Simulation summary

* Mg2CdHgTe4 (I-4): HISS+SOC c13 34.96 GPa, c33 54.06 GPa, c44 20.93 GPa, Hill-averaged Poisson ratio 0.337, polycrystalline P-wave velocity 3.389 km/s, shear sound speed (polycrystalline) 1.682 km/s
* In3Al3P2As4 (P3m1): PBEsol c13 37.60 GPa, c33 129.9 GPa, c44 28.89 GPa, Hill-averaged Poisson ratio 0.286, estimated Vickers hardness (empirical correlation) 5.039 GPa, polycrystalline P-wave velocity 5.006 km/s
* In2Ga5AlP8 (P3m1): PBEsol c13 38.05 GPa, c33 173.1 GPa, c44 35.16 GPa, Hill-averaged Poisson ratio 0.266, estimated Vickers hardness (empirical correlation) 6.617 GPa, polycrystalline P-wave velocity 5.764 km/s
* CsScTe2 (P6_3/mmc): PBEsol c13 20.74 GPa, c33 64.28 GPa, c44 21.38 GPa, Hill-averaged Poisson ratio 0.258, polycrystalline P-wave velocity 3.296 km/s, shear sound speed (polycrystalline) 1.883 km/s
* CdMg2SeTe2 (I-4m2): PBEsol c13 35.90 GPa, c33 46.21 GPa, c44 18.92 GPa, Hill-averaged Poisson ratio 0.354, polycrystalline P-wave velocity 3.656 km/s, shear sound speed (polycrystalline) 1.738 km/s
* MgYPt2 (P4/mmm): PBEsol c13 102.5 GPa, c33 186.8 GPa, c44 45.68 GPa, ħω_p (directional average) 5.441 eV, unscreened plasma energy in the basal plane 6.018 eV, ρ × λ (directional average) 15.20 10⁻¹⁶ Ω m²
* NaAgIn2S4 (I-4): PBEsol c13 43.46 GPa, c33 51.97 GPa, c44 17.80 GPa, Hill-averaged Poisson ratio 0.383, polycrystalline P-wave velocity 3.986 km/s, shear sound speed (polycrystalline) 1.734 km/s
* Ba2NiHg (R3m): PBEsol c13 8.07 GPa, c33 19.63 GPa, c44 4.21 GPa, Hill-averaged Poisson ratio 0.396, polycrystalline P-wave velocity 1.982 km/s, shear sound speed (polycrystalline) 0.824 km/s
* Sc2Zn (I4/mmm): PBEsol c13 55.84 GPa, c33 96.29 GPa, c44 62.08 GPa, ħω_p (directional average) 2.675 eV, unscreened plasma energy in the basal plane 2.542 eV, ωp ∥ c 2.925 eV
* Li2MgCdAs2 (P-4m2): PBEsol c13 29.23 GPa, c33 92.08 GPa, c44 36.30 GPa, Hill-averaged Poisson ratio 0.222, polycrystalline P-wave velocity 4.804 km/s, shear sound speed (polycrystalline) 2.872 km/s
* Y2PtTe (R3m): PBEsol c13 58.84 GPa, c33 122.6 GPa, c44 45.34 GPa, ħω_p (directional average) 2.095 eV, unscreened plasma energy in the basal plane 2.137 eV, ωp ∥ c 2.010 eV
* CsInI2 (R-3m): LDA c13 16.13 GPa, c33 21.42 GPa, c44 14.27 GPa, Hill-averaged Poisson ratio 0.337, polycrystalline P-wave velocity 2.369 km/s, shear sound speed (polycrystalline) 1.175 km/s